Computed values

r²SCAN run on amorphous In2O3, interstitial Cu, mean over sites (remark: the same calculation in HSE06 failed its lab check; a learned potential made the glass) finished: E(2+/3+) - E_VBM = 0.27 eV, E(+/2+) - E_VBM = 1.26 eV